Computed values

C₆Ca₂MgN₆O₆ (R-3) | HSE06 | calculated VBM–CBM gap: 5.77 eV
AlCW₂ (Cm) | HSEsol | calculated VBM–CBM gap: 0.00 eV
CdO₄Sc₂ (Fd-3m) | PBEsol | electron effective mass m*: 0.36 m_0
AuHf₄Ir (P4/mmm), +3% uniaxial strain along [001] | r2SCAN (remark: doubtful) | elastic strain energy: 5.812 meV atom⁻¹
MnFeAgAl3 (I4/mmm) | HSE06 | density of states N(E) averaged over approximately E_F ± 0.4 eV: 0.246 states/eV per atom | spin polarisation in the vicinity of the Fermi level: -29.15 % | largest local magnetic moment (spin contribution): 3.711 Bohr magnetons
CuPdScZn (F-43m) | PBEsol | volume per atom: 14.9 Å³ per atom
Al₂Ga₂N₃P (Cm) | HSE06 | calculated VBM–CBM gap: 1.02 eV
Al₂YZn₂ (I4/mmm) | r2SCAN | basal-plane ρ_e-ph at room temperature: 10.15 micro-ohm cm | ρ_ph(300 K) along c: 19.82 micro-ohm cm | dimensionless electron–phonon coupling λ_el-ph: 0.251 | electron mean free path at room temperature: 15.84 nm
BiLa₂Sb (P4/mmm) | PBEsol | volume per atom: 34.4 Å³ per atom
LaOTiY₂ (P4/mmm) | LDA | formation energy per atom: -1.18 eV atom⁻¹
AlInSSe (P3m1) | HSE06+D3 | volume per atom: 25.9 Å³ per atom
Be₄Mg₃Se₂Te₅ (R3m) | PBEsol (remark: without LO-TO splitting) | top zone-centre optical mode: 530 cm-1
HfTiZn2 (P4/mmm) | r2SCAN (remark: doubtful: the cell and its end members may not have kept one structure) | mixing energy relative to TiZn and HfZn in the P4/mmm structure: 52.57 meV atom⁻¹
Al₃CdN (Pm-3m), on the lattice of CdSc3N | MACE-MPA-0 (machine-learned potential) (remark: without LO-TO splitting) | top zone-centre optical mode: 194 cm-1
BaGaLiPd (R3m) | r2SCAN | formation energy per atom: -0.53 eV atom⁻¹
CsHgRbTe (I-4m2) | r2SCAN+D3(BJ)-ATM | average high-frequency dielectric constant: 5.467 | direction-averaged n(0): 2.338 | birefringence (n_e − n_o): 0.000
InAl3N4 (P3m1), +2.4% biaxial strain in the (0001) plane | WC | volume per atom: 12.2 Å³ per atom
Co₂MgO₆Sr₃ (C2) | PBEsol (remark: not the ground state) | net magnetic moment μ: 0.50 μB per atom
LaCoP (I41md), +1.6% biaxial strain in the (001) plane | HSE06 | calculated VBM–CBM gap: 0.00 eV
RuPtRhAl3 (Amm2) | PBEsol | bulk modulus B_0: 180 GPa
HfS₂SnTe₂ (P3m1), +1% uniaxial strain along [11-20] | r2SCAN+D3(BJ) (remark: without LO-TO splitting) | top zone-centre optical mode: 298 cm-1
Ba₂Cd₂O₂SeTe (P3m1) | SevenNet-0 (machine-learned potential) | polycrystalline shear modulus in the Voigt-Reuss-Hill approximation: 16.60 GPa | E_Hill: 44.52 GPa | elastic stiffness constant C11: 73.86 GPa | elastic stiffness constant C12: 40.15 GPa | elastic stiffness constant C13: 34.06 GPa | elastic stiffness constant C33: 59.35 GPa
GePdTi (P-62m), +1% uniaxial strain along [11-20] | PET-OMat-S (machine-learned potential) | lowest ω_opt(Γ) (< 0 if imaginary): 64.72 cm-1
AsZr₂ (I4/mmm), at 8 GPa | HSE06 | volume per atom: 18.5 Å³ per atom
AlGa₂NP₂ (I-4m2), +3% uniaxial strain along [001] | r2SCAN+rVV10 | elastic strain energy: 5.634 meV atom⁻¹ | uniaxial stress σ (positive in tension): 3.673 GPa
ordered SnS₀.₅Te₀.₅ (R-3m), on the lattice of Pb2STe | PET-OMAD-S (machine-learned potential) (remark: without LO-TO splitting) | top zone-centre optical mode: 191 cm-1
LaMoO₆Ra₂ (Fm-3m), -0.5% biaxial strain in the (001) plane | PBEsol | density of states N(E) averaged over approximately E_F ± 0.2 eV: 0.370 states/eV per atom | elastic strain energy: 0.746 meV atom⁻¹ | mean in-plane stress σ_∥ (positive = tensile): -1.514 GPa
ordered Sc₀.₇₅Ga₀.₂₅N (C2/m) | LC-ωPBE | calculated direct gap E_g,dir: 7.327 eV
Ga₃IrLa (I4mm) | N12 | formation energy per atom: -0.74 eV atom⁻¹
KNaTl2Si2 (P4mm) | HSE06 (remark: doubtful) | density of states N(E) averaged over approximately E_F ± 0.2 eV: 0.138 states/eV per atom
CaMgSe₂ (P4/mmm) | PBEsol+D3 | directional harmonic mean hole mass ⟨1/m_h*⟩⁻¹: 0.318 m_0
Ag₃Zn (P6₃/mmc) | r2SCAN | volume per atom: 16.5 Å³ per atom